We ran DFT-r2SCAN on tetragonal gallium selenide (Ga2Se3) in I4_1md and found that its Kurtz–Perry effective second-harmonic generation coefficient dKP is 4.50 pm/V, its largest second-harmonic generation d coefficient for all-parallel polarisations is 9.97 pm/V and its Miller's ratio is 0.046 pm/V.
We ran DFT-r2SCAN on hexagonal Dy3CuGeS7 in P6_3 (remark: signs depend on the cell's orientation) and found that its piezoelectric modulus e14 is 0.07 C/m², its piezoelectric modulus e15 is 0.27 C/m², its piezoelectric modulus e31 is 0.33 C/m² and its piezoelectric modulus e33 is -1.77 C/m².